K2HF (R-3m)
functional: HSE06
lattice parameter a: 3.887 Å
lattice parameter c: 19.09 Å
ρ: 1.959 g/cm3
mean nearest-neighbour distance: 2.732 Å
min. internuclear distance: 2.712 Å

rhombohedral hafnium indium nitride (Hf2InN) (R-3m), C substitutional on N, 1/7 substitution
functional: r2SCAN
lattice parameter a: 3.230 Å
lattice parameter c: 22.37 Å
average distance from the dopant site to its 6 nearest neighbors: 2.255 Å
relative variation of the volume per atom: 0.526 %

trigonal hafnium titanium gallium carbide (HfTiGaC) (P-3m1)
functional: r2SCAN
lattice parameter a: 3.184 Å
lattice parameter c: 13.63 Å

zinc blende magnesium telluride, Ge substitutional on Mg, 1/27 substitution
functional: HSE06
lattice parameter a: 6.474 Å
average distance from the dopant site to its 4 nearest neighbors: 2.897 Å
relative variation of the volume per atom: 0.493 %

trigonal intermetallic Mg2ZrPt3 (P-3m1)
functional: r2SCAN
lattice parameter a: 4.578 Å
lattice parameter c: 11.12 Å

TaNbV2O6 (R3)
functional: r2SCAN
lattice parameter a: 5.134 Å
lattice parameter c: 14.57 Å

SrCo2Ga9 (P6/mmm), Fe substituting for Co, 1 in 4
functional: r2SCAN
lattice parameter a: 7.848 Å
lattice parameter c: 3.849 Å
average distance from the dopant site to its 3 nearest neighbors: 2.267 Å
relative variation of the volume per atom: 0.177 %

rhombohedral tantalum vanadium nitride (Ta8VN9) (R3m), far configuration
functional: r2SCAN
lattice parameter a: 8.757 Å
lattice parameter c: 17.16 Å
shortest V···V pair distance d_min: 5.056 Å

tetragonal intermetallic Co3Pd (I4/mmm)
functional: r2SCAN
lattice parameter a: 3.655 Å
lattice parameter c: 7.196 Å
ρ: 9.783 g/cm3
mean nearest-neighbour distance: 2.564 Å
min. internuclear distance: 2.564 Å

rhombohedral yttrium bismuth telluride (Y2BiTe) (R-3m)
functional: r2SCAN
lattice parameter a: 4.421 Å
lattice parameter c: 21.61 Å

monoclinic Zr6C2NSe3 (C2/m)
functional: r2SCAN
lattice parameter a: 6.049 Å
b lattice parameter: 10.47 Å
lattice parameter c: 6.571 Å

trigonal In6Al2As7Sb (P3m1)
functional: r2SCAN
lattice parameter a: 4.268 Å
lattice parameter c: 28.23 Å

orthorhombic magnesium yttrium oxide (MgY2O4) (Imma), Hf substitutional on Y (6-fold site), 1/8 substitution
functional: PBEsol
remark: doubtful
lattice parameter a: 6.464 Å
b lattice parameter: 6.590 Å
lattice parameter c: 8.971 Å
relative variation of the volume per atom: -1.250 %

MgSnSb2 (I-42d), Si substituting for Sn, 1 in 10
functional: r2SCAN
lattice parameter a: 6.543 Å
lattice parameter c: 12.81 Å
average distance from the dopant site to its 4 nearest neighbors: 2.604 Å
relative variation of the volume per atom: -1.402 %

alpha-triphosphorus pentanitride (C2/c), Sn substitutional on P (site 1 of 2), 1/12 substitution
functional: r2SCAN
lattice parameter a: 8.238 Å
b lattice parameter: 5.892 Å
lattice parameter c: 9.358 Å
average distance from the dopant site to its 4 nearest neighbors: 1.958 Å
relative variation of the volume per atom: 3.993 %

monoclinic InGaBP3 (Cm)
functional: HSE06
lattice parameter a: 12.41 Å
b lattice parameter: 3.677 Å
lattice parameter c: 5.402 Å
ρ: 4.314 g/cm3
mean nearest-neighbour distance: 2.147 Å
β (conventional cell): 115.8 degrees